PBEsol, harmonic run on Li6BaAl (R-3m, rhombohedral), element: Ba finished: lowest Γ-point optical phonon frequency (PBEsol, negative if imaginary) = 48 cm^-1, PBEsol maximum zone-center phonon frequency without the nonanalytic term = 383 cm^-1, minimum phonon wavenumber over wave vectors that double the unit cell (DFT-PBEsol, negative when imaginary) = -6 cm^-1, highest phonon frequency calculated with PBEsol = 397 cm^-1
PBEsol, harmonic run on Pt4Be3 (P4/mmm) finished: lowest Γ-point optical phonon frequency (PBEsol, negative if imaginary) = 83 cm^-1, PBEsol maximum zone-center phonon frequency without the nonanalytic term = 520 cm^-1, minimum phonon wavenumber over wave vectors that double the unit cell (DFT-PBEsol, negative when imaginary) = 46 cm^-1, largest imaginary phonon frequency from PBEsol (shown as negative, 0 if none) = 0 cm^-1, highest phonon frequency calculated with PBEsol = 530 cm^-1, average phonon frequency (PBEsol) = 261 cm^-1